Computed values

compound	symmetry	system	method	remark	¹⁴N principal hyperfine coupling constant (smallest in magnitude) [MHz]	¹⁴N A-tensor eigenvalue of intermediate magnitude [MHz]	largest-magnitude principal component of the nitrogen-14 hyperfine interaction [MHz]	core spin-polarisation contribution to the ¹⁴N Fermi contact term [MHz]
β-silicon nitride	-	substitutional Rh impurity at the Si site, charge -2, spin 3/2, about Cs symmetry, nucleus: N with 2 Si at 1.64 to 1.65 Å and 1 Rh at 2.00 Å, 2.0 Å from the atom with the most spin	hybrid DFT (HSE06)	-	4.64	7.41	9.92	-2.42
2H-aluminum nitride	-	substitutional Li impurity at the Al site paired with a substitutional Ti impurity at the Al site, charge 0, spin 1/2, about Cs symmetry, nucleus: N with 3 Al at 1.89 Å and 1 Li at 2.34 Å, with the most spin	hybrid DFT (HSE06)	-	-13.4	-13.4	91.3	-34.4
MgO	Fm-3m	Li on Mg's site next to N on O's site, charge -1, spin 1/2, about C4v symmetry, nucleus: N with 5 Mg at 2.10 to 2.14 Å and 1 Li at 2.23 Å, part of the defect and with the most spin	hybrid DFT (HSE06)	-	-22.1	-22.1	86.8	-35.2
orthorhombic disilicon dinitride oxide	Cmc21	substitutional P impurity at the Si site paired with a substitutional P impurity at the Si site, charge +1, spin 1/2, about C1 symmetry, nucleus: N with 1 P at 1.67 Å and 2 Si at 1.75 Å, 1.67 Å from the atom with the most spin	hybrid DFT (HSE06)	this charge is never the stable one	25.6	26.0	36.4	-2.72
h-boron nitride	P63/mmc	substitutional Si impurity at the B site paired with a substitutional Si impurity at the B site, at the measured lattice, charge +1, spin 1/2, about C1 symmetry, nucleus: N with 3 B at 1.44 to 1.45 Å, 3.77 Å from the atom with the most spin	hybrid DFT (HSE06)	-	1.52	1.57	2.71	-0.22
monoclinic zirconia	P21/c	substitutional Cl impurity at the O site paired with a substitutional N impurity at the O site, charge -1, spin 1/2, on the O site with 4 Zr at a mean 2.21 Å and the O site with 3 Zr at a mean 2.09 Å, about C1 symmetry, nucleus: N with 4 Zr at 2.13 to 2.24 Å, part of the defect, 4.81 Å from the atom with the most spin	hybrid DFT (HSE06)	-	-0.02	-0.06	-0.11	0.02
C-type yttrium oxide	-	substitutional F impurity at the O site paired with a substitutional N impurity at the O site, charge +1, spin 1/2, about C1 symmetry, nucleus: N with 4 Y at 2.31 to 2.48 Å, part of the defect and with the most spin	hybrid DFT (HSE06)	-	-22.4	-22.9	84.9	-36.6
wurtzite gallium nitride	P63mc	substitutional Cd impurity at the Ga site paired with a substitutional Fe impurity at the Ga site, charge 0, spin 2, about C1 symmetry, nucleus: N with 3 Ga at 1.95 to 1.97 Å and 1 Fe at 1.96 Å, 1.96 Å from the atom with the most spin	hybrid DFT (HSE06)	-	5.21	6.07	9.85	-1.87